DFT results

formula; space group; case; theory; remark; substitution energy [eV]
Hf3ZrNb4N8; P-6m2; B substituting for N (next to 3 Hf and 3 Nb), 1 in 16; r2SCAN+D3(BJ); -; 2.2
In3PSb2; P3m1; Sn substituting for In (next to 1 P and 3 Sb), 1 in 12; PET-MAD-S 1.6 (machine-learned potential); -; 0.5
trigonal Mn2CaSb2; P-3m1, trigonal; lead-for-antimony substitution (Pb(Sb)), substituted fraction x = 1/12; DFT-PBE; -; 1.3
tetragonal InPt5P; P4/mmm, tetragonal; silver-for-indium substitution (Ag(In)), substituted fraction x = 1/4; DFT-PBEsol; doubtful: it includes the strain energy of another functional's geometry; 1.6
tetragonal Sn4RuMg; I4/mcm, tetragonal; cadmium-for-magnesium substitution (Cd(Mg)), substituted fraction x = 1/4; DFT (r2SCAN); doubtful: it includes the strain energy of another functional's geometry; 0.8
monoclinic Al6As4PSb; Cm, monoclinic; germanium-for-aluminum substitution (Ge(Al)) (site 5 of 6), substituted fraction x = 1/12; r2SCAN+D3(BJ); doubtful: it includes the strain energy of another functional's geometry; 1.8
orthorhombic SnHfO4; Pmn2_1, orthorhombic; indium-for-tin substitution (In(Sn)), substituted fraction x = 1/4; DFT (LDA); -; 2.1
tetragonal In3P2As; I-4m2, tetragonal; sulfur-for-arsenic substitution (S(As)), substituted fraction x = 1/5; DFT-PBE; doubtful: it includes the strain energy of another functional's geometry; 0.0
orthorhombic Ta2O5 (tantalum(V) oxide); Cmmm, orthorhombic; molybdenum-for-tantalum substitution (Mo(Ta)), substituted fraction x = 1/8; vdW-DF2; doubtful: it includes the strain energy of another functional's geometry; 3.9
trigonal Al2GaPAs2; P3m1, trigonal; germanium-for-arsenic substitution (Ge(As)) (next to 4 Al), substituted fraction x = 1/8; MS2; doubtful: it includes the strain energy of another functional's geometry; 2.1
tetragonal Ga3SbS4; I4/mmm, tetragonal; arsenic-for-antimony substitution (As(Sb)), substituted fraction x = 1/4; DFT-PBE; -; 0.3
rhombohedral AlGaNP; R3m, rhombohedral; germanium-for-aluminum substitution (Ge(Al)), substituted fraction x = 1/7; DFT-PBE; -; 1.1
trigonal ZnCdO2; P3m1, trigonal; silver-for-cadmium substitution (Ag(Cd)) (site 2 of 2), substituted fraction x = 1/8; PET-OMat-S (machine-learned potential); -; 2.7
monoclinic Ga3InO6; Cm, monoclinic; fluorine-for-oxygen substitution (F(O)) (site 6 of 6), substituted fraction x = 1/18; DFT (r2SCAN); -; 0.6
tetragonal GeSiC2; P-4m2, tetragonal; antimony-for-germanium substitution (Sb(Ge)), substituted fraction x = 1/8; DFT-PBEsol; doubtful: it includes the strain energy of another functional's geometry; 2.8
trigonal BiSnCuAu; P3m1, trigonal; gallium-for-tin substitution (Ga(Sn)), substituted fraction x = 1/9; PBE+D3; doubtful: it includes the strain energy of another functional's geometry; 0.0
1T-CrTe2; P-3m1; Se substituting for Te, 1 in 18; PET-OMat-S (machine-learned potential); doubtful: it includes the strain energy of another functional's geometry; -0.3
tetragonal tungsten disilicide; -; molybdenum-for-tungsten substitution (Mo(W)), -0.5% (001) epitaxial strain, dopant fraction 1/9; DFT-PBEsol; -; -0.5
trigonal SnGe6Pb; P3m1, trigonal; bismuth-for-germanium substitution (Bi(Ge)) (site 4 of 6), substituted fraction x = 1/24; DFT (LDA); -; 0.7
orthorhombic V5B2Si; Fmmm, orthorhombic; niobium-for-vanadium substitution (Nb(V)) (3-fold site), substituted fraction x = 1/20; r2SCAN+SOC; doubtful: it includes the strain energy of another functional's geometry; 0.4
Cd3ZnSeTe3; R3m; Ga substituting for Cd (site 3 of 3), 1 in 12; PET-OMat-S (machine-learned potential); -; 0.5
cubic Si5Ge3; P-43m, cubic; arsenic-for-silicon substitution (As(Si)) (next to 4 Si), substituted fraction x = 1/40; PET-OMat-S (machine-learned potential); -; 0.2
rock-salt tin monophosphide; Fm-3m, cubic; antimony-for-tin substitution (Sb(Sn)), substituted fraction x = 1/16; r2SCAN+D3(BJ)-ATM+SOC; doubtful: it includes the strain energy of another functional's geometry; 0.3
tetragonal SnHfGe2O8; I-4, tetragonal; gallium-for-germanium substitution (Ga(Ge)) (site 1 of 2), substituted fraction x = 1/8; DFT (r2SCAN); doubtful: it includes the strain energy of another functional's geometry; 1.6